crystal	space group	case	theory	remark	result
4H-SiC	P63mc	interstitial N next to interstitial N, 4H polytype, charge +1, spin 1/2, about C1 symmetry, nucleus: N with 2 C at 1.42 to 1.43 Å and 1 Si at 1.67 Å, part of the defect and with the most spin	PBEsol on HSE06 geometries	this charge is never the stable one	¹⁴N isotropic hyperfine coupling constant 4.74 MHz; ¹⁴N anisotropic hyperfine constant b (A∥ = a + 2b) 10.2 MHz; quadrupolar coupling constant C_Q for nitrogen-14 3.20 MHz; site spin magnetisation (Voronoi-cell integration) 0.178 electrons
CuAu-ordered GaAlAs2	P-4m2	interstitial Li, an ordered alloy	DD-RSH-CAM + a hydrogenic model with r2SCAN's band mass	a lower state may be missing; this method missed its lab check	transition level ε(+/0) measured from the VBM 2.02 eV; transition level ε(+/0) measured down from the CBM 0.02 eV
gas-phase dissociative electron attachment e⁻ + IrMeCl → IrCl + CH3⁻	-	-	ωB97M-V//ωB97X-D3(BJ)	not checked against measurements; a ground state's spin is unsure	0 K thermochemical limit for the reaction 2.55 eV
dissociation of adsorbed CH3CHCH into adsorbed CH3CCH and H on Mo(321)	-	-	rev-vdW-DF2	not checked against measurements	ΔE_rxn (species adsorbed separately) -1.02 eV
gas-phase reaction CH3OH → HCHO + H2	-	-	PBE0-D3(BJ)	-	ν_imag of the transition state (magnitude) 2040 1/cm; breaking C-H bond distance at the TS 1.414 Å; breaking O-H bond distance at the TS 1.429 Å; d(H–H) at the saddle point for the bond being formed 0.979 Å
gas-phase oxidative addition of CH4 to Rh(acac) giving RhH(acac)(CH3)	-	acac: acetylacetonate	r2SCAN-D4//ωB97X-D3(BJ)	the same calculation in ωB97M-V missed its lab check on transition metals' reaction enthalpies; a ground state's spin is unsure	molar reaction enthalpy Δ_rH at T = 298 K -75.0 kJ/mol
decomposition of adsorbed Si(CH3)2(OC(CH3)(CHC(CH3)(O))) to adsorbed acetylacetonate and adsorbed Si(CH3)2 on Co(0001)	-	acac: acetylacetonate	RPBE//rev-vdW-DF2	not checked against measurements	ΔE_rxn (species adsorbed separately) -0.02 eV
gas-phase reaction GaCl3(AsH3) → GaCl3 + AsH3	-	-	CCSD(T)//PBE0-D3(BJ)	-	BDE at 298 K 49.6 kJ/mol
a shorted capacitor of wurtzite Al0.67Sc0.33N (0001) between SrO-ended SrMoO3(001) electrodes	-	8 cation planes thick, ordered alloy with zigzag chains of the rarer cation, cubic perovskite SrMoO3 strained to fit the film, abrupt single-domain model, planes counted from the interface that the polarization points away from	r2SCAN+rVV10	not checked against measurements; an electrode reconstructed	N(E_F) in cation plane 7 0.013 per eV per cation; N(E_F) in cation plane 8 0.025 per eV per cation
gas-phase dissociative ionization e⁻ + SnMe(NMe2) → Sn(NMe2) + CH3⁺ + 2 e⁻	-	-	B2GP-PLYP-D3(BJ)//ωB97X-D3(BJ)	not checked against measurements	0 K thermochemical limit for the reaction 12.16 eV
Si(001)–SiO2 interface model 3	-	O atom (bonded to 2 Si at 1.65 Å with an angle of 129°; 2.7 Å from the defect's centre; 1.0 Å into the Si from the interface) at a Si dangling bond (backed by three Si, a centre of the Pb family) with added OH (charge 0; 0.3 Å into the Si from the interface) in a stack	HSE06 ΔSCF	atoms' shifts narrowly missed their lab check; one small model of the interface; includes a wider rearrangement of the stack; atoms move off their sites	XPS binding-energy shift of O 1s from the same atom's defect-free value 0.43 eV
Cl-covered Rh(111) (4.0 Cl atoms per nm² on the terrace)	-	etch step *RhCl2 + *Cl → RhCl3(g) (the Rh is an adatom, and takes Cl from the terrace), 0.99 nm^2 surface supercell	r2SCAN+rVV10	not checked against measurements; a higher saddle may lie on the way; its electronic state is in doubt; r2SCAN+rVV10's magnetism here may be an artefact	activation energy E_a 0.31 eV; transition-state energy relative to the adsorbed products 0.06 eV
gaseous GaH2(NMe2)	-	name: (dimethylamido)dihydridogallium	binary-encounter-Bethe (BEB) theory on Hartree-Fock orbitals with an ωB97M-V threshold	not checked against measurements	Maxwellian electron-impact ionization rate coefficient at T_e = 2 eV 4.1e-16 m³/s; Maxwellian electron-impact ionization rate coefficient at T_e = 3 eV 2.8e-15 m³/s; Maxwellian electron-impact ionization rate coefficient at T_e = 5 eV 1.6e-14 m³/s; Maxwellian electron-impact ionization rate coefficient at T_e = 10 eV 8.1e-14 m³/s
hydroxylated m-ZrO2(-111) with 4.5 bridging OH/nm²	-	reaction O-H* + MoCl5 → O-MoCl4* + HCl at a full inhibitor layer of bis(dimethylamino)dimethylsilane (bound by SiMe2(NMe2)2 + H* → SiC4H12N* + C2H7N; 2.3 per nm²), less one molecule per cell,, 1.33 nm² periodic slab, gas held at 10 Pa	transition-state theory on ωB97M-V//r2SCAN+rVV10	not checked against measurements; with estimated vibrations	log10(r_net / s⁻¹) per site at 250 °C, competing reactions neglected -5.3; log10(r_net / s⁻¹) per site at 400 °C, competing reactions neglected -1.1; log10(r_net / s⁻¹) per site at 550 °C, competing reactions neglected 1.6
SiCl4 adsorbed on amorphous Al2O3 with 7.2 OH per nm²	-	coverage 0.90 per nm², intact	rev-vdW-DF2//r2SCAN+rVV10	not checked against measurements; one small patch, and a learned potential made the glass; the surface is metastable, as it has a lower form; a bond of the surface opens	adsorption energy (negative if bound) -0.63 eV
ZnInGaO4	R3m	Li on Ga's site, ordered model, charge -2, no free-carrier scattering, 1e20 defects/cm³	r2SCAN + T-matrix and Boltzmann transport	this method missed its lab check on dopants that give free carriers; the real, disordered material conducts heat much less well	avg. phonon-defect scattering rate (ΔM only, f = 0.5 THz) 0.0045 ns⁻¹; avg. phonon-defect scattering rate (ΔM only, f = 1 THz) 0.067 ns⁻¹; avg. phonon-defect scattering rate (ΔM only, f = 1.5 THz) 0.33 ns⁻¹; avg. phonon-defect scattering rate (ΔM only, f = 2 THz) 0.90 ns⁻¹; avg. phonon-defect scattering rate (ΔM only, f = 3 THz) 1.5 ns⁻¹; avg. phonon-defect scattering rate (ΔM only, f = 4 THz) 4.2 ns⁻¹